Q: What does DFT-PBEsol give for SrCaRu2O6 in I-42m?
A: The density of states within about 0.2 eV of the Fermi energy is 0.547 states/eV per atom, the spin polarization ratio near the Fermi energy is -30.97 % and the highest spin magnetic moment among all atomic sites is 1.206 Bohr magnetons.

Q: What does DFT-PBE give for AlB2-type YB2 (+1.5% uniaxial strain along [1-100])?
A: The density of states within about 0.2 eV of the Fermi energy is 0.311 states/eV per atom and the average electron speed at the Fermi level is 6.140 10⁵ m/s.

Q: What does DFT-PBE give for α-NaS in P-62m (+1% uniaxial strain along [11-20]) (remark: doubtful: it includes the strain energy of another functional's geometry)?
A: The energy relative to the unstrained structure is -0.306 meV/atom.

Task: estimate the DFT-PBE result for TiV2NbO8 in C2/m (-0.5% biaxial strain in the (010) plane).
Answer: magnetic moment 0.25 μB per atom

Q: What does DFT-PBE give for MoGe in P213 (-1% biaxial strain in the (001) plane)?
A: The density of states within about 0.2 eV of the Fermi energy is 0.746 states/eV per atom, the energy relative to the unstrained structure is 4.063 meV/atom and the average in-plane stress (tensile positive) is -4.013 GPa.

Task: estimate the DFT (LDA) result for In4PSb3 in P-4m2.
Answer: GH 24.22 GPa, Hill-averaged Young's modulus 62.76 GPa, c11 88.39 GPa, c12 25.22 GPa, c13 40.08 GPa and c33 72.46 GPa

Task: estimate the PBE+D3 result for LaHO2 in P21/m (-4.5% biaxial strain in the (001) plane).
Answer: harmonic average of the effective mass of holes over crystal directions 3.040 mₑ

Q: What does WC give for AuIn4 in Ccce?
A: The density of states within about 0.2 eV of the Fermi energy is 0.395 states/eV per atom.

Task: estimate the AM05 result for Ga4P3As in Amm2.
Answer: E_form -0.38 eV atom⁻¹

Q: What does DFT-PBE give for BaSrMn2O6 in P-6m2 (+2.4% uniaxial strain along [1-100]) (remark: not the ground state)?
A: The calculated band gap is 0.26 eV.

Q: What does PET-OMat-S (machine-learned potential) give for Co5Pd3 in C2/m (remark: without LO-TO splitting)?
A: The top zone-centre optical mode is 264 1/cm.

Task: estimate the r2SCAN+rVV10 result for HfSSe in C2/m.
Answer: V/N 23.9 A^3/atom